Calculated properties

Crystal; Functional; Directional harmonic mean hole mass ⟨1/mh*⟩⁻¹ [m₀]
sulvanite (Cu3VS4); LAK; 0.828